DFT results

a-InGaZnO₄ cooled at a rate of 270 × 10¹² K/s, Zn atom (bonded to 5 O at 1.94 to 2.46 Å), quenched sample no. 2, free of defects
functional: r²SCAN with semicore states
remark: such values missed their lab check; a learned potential made the glass
electric quadrupole interaction constant C_Q(⁶⁷Zn): -23.1 MHz